| compound | system | theory | work function [eV] |
|---|---|---|---|
| YIr2O6 | thin film exposing the (11-20) face, about 10 Å thick (on the ordered crystal's own axes), with S for the outermost O | MS-B86bl | 5.44 |